DFT results

| compound | symmetry | case | theory | remark | result |
|---|---|---|---|---|---|
| CdGaAsS | #160 | (11-20)-oriented surface, film thickness 8.1 Å | MS-B86bl | - | electron affinity χ 3.6 eV |
| TiTa4Mo5 | P4/mmm | - | HISS | - | electronic DOS in a window of about ±0.2 eV centered on the Fermi energy 0.814 states/eV per atom |
| Rh3Ge2 | #164 | - | WC | doubtful | electronic DOS in a window of about ±0.4 eV centered on the Fermi energy 0.323 states/eV per atom |
| Y2Sc2O | #123 | neutral scandium-site vacancy (V_Sc) (14-fold site), 30-atom cell, μ_i = μ_i(pure element) | MACE-MPA-0 (machine-learned potential) | doubtful: it relaxed to a cell whose proportions differ from the given one's by over 8% | ΔE_f 2.1 eV |
| NaBaBO3 | #12 | - | DSH | - | computed widest band gap in the vicinity of the Fermi level 7.631 eV; computed E_gap (HOMO-LUMO) 7.631 eV |
| GdPd2In | Fm-3m | (110) surface, 4.8 Å film | r2SCAN meta-GGA | - | magnetization M 1.8 μB per atom |
| SrCuZnGe2 | - | (100)-cut slab, approximately 9 Å thick, indexed in the ordered unit cell, with Ag on the outermost Zn sites | HSE06 hybrid DFT | - | vacuum work function 3.8 eV |
| Cs2BaI4 | #12 | (010)-oriented surface, film thickness 5.1 Å | r2SCAN meta-GGA | - | ionisation energy 6.3 eV |